Calculated properties

When Lu on Hf's site next to Sn on Hf's site in monoclinic HfO2 (P21/c) (charge +1, spin 1, about C1 symmetry, nucleus: O with 2 Hf at 2.12 to 2.21 Å and 1 Lu at 2.23 Å, with the most spin) is calculated with PBEsol on HSE06 geometries, the isotropic ¹⁷O hyperfine coupling a is -8.66 MHz, the axial ¹⁷O hyperfine coupling b (A∥ = a + 2b) is -33.3 MHz, the quadrupole coupling eQVzz/h of ¹⁷O is -7.14 MHz and the net spin on the atom (in its Voronoi cell) is 0.462 electrons.
We ran DFT-HSE06 on a pair made of a carbon dopant on an oxygen site and an oxygen vacancy in quartz (silicon(IV) oxide) (P3221) (total magnetization (μB): 2 for q = 0, 1 for q = -1) (remark: the spin is unsure) and found that its transition level above valence band (0/-1) is 4.36 eV and its transition level below conduction band (0/-1) is 3.46 eV.